DFT results

Q: What does PBE+D3(BJ) give for ordered W0.25Mo0.75S0.75Se1.25 (#156) (+1.5% shear deformation between [0001] and [1-100]) (remark: doubtful: the gap is so narrow that the bands may be inverted)?
A: The mean electron effective mass is 0.63 electron masses.